DFT results

According to TASK on r²SCAN geometries, GaP:Si (F-43m, N_Si = 3.9×10²⁰ cm⁻³, 1.56% of P sites) (neutral dopants in a periodic supercell, undoped r2SCAN lattice parameters, without SOC) (remark: the same calculation in HSE06 missed its lab check) has a computed carrier-induced bandgap shift at matched hole density (undoped host, uniform neutralising background) of 0.012 eV, a hole effective mass from the plasma frequency (undoped host in jellium, same p) of 0.424 m_e and an unscreened ħω_p (undoped host, same hole concentration in jellium) of 1.12 eV.